When rhombohedral Fe₆Si [No. 166] (under an applied pressure of 5 GPa) is calculated with DFT-PBEsol, the relative volume variation is -2.077 %.